Simulation summary

DFT (r2SCAN) run on ordered CaIn0.75Ga0.25 (space group P4/mmm, #123) finished: shear modulus = 23.6 GPa, Young's modulus = 58.9 GPa, Poisson ratio = 0.25, density = 4.37 g/cm³, hydrostatic bulk modulus = 38.6 GPa, universal anisotropy index = 2.7